- Si(OEt)4 adsorbed on chlorinated monoclinic HfO2(-111), with 2.3 terminal Cl and 6.9 bridging Cl per nm², 0.76 intact molecules per nm²: r²SCAN+rVV10 d_min(O_ads···Cl_surf), nonbonded 3.10 angstrom
- SiMe3(OEt) adsorbed on Si(100)-(2×1), with one Cl on each dimer atom, 0.85 intact molecules per nm²: r²SCAN+rVV10 d_min(O_ads···Cl_surf), nonbonded 3.18 angstrom